ωB97M-V/SMD//B3LYP-D4 predicts that the aqueous cleavage of the Si-O bond of Si(OSiH3)(OH)2-OSiH3 (a cluster model of SiO2) by HF2⁻ (2 further explicit waters, etchant at 1 mol/L, associative path) (remark: this method missed its lab check) has an electronic energy of the product complex relative to the separated reactants of -55.9 kJ/mol. ωB97M-V/SMD//B3LYP-D4 predicts that hydrolytic Si–O bond cleavage in the aluminum silicate cluster SiF3-OAl(OH)2(H2O) with aqueous H3O⁺ as the acid (associative attack at 1 molar etchant, with 3 more water molecules included explicitly) (remark: this method missed its lab check; includes the metal's uptake of water; the metal may hold too few waters; forms with a further bridge, which can be much lower, were left out) has an electronic energy of the product complex relative to the separated reactants of -82.9 kJ/mol.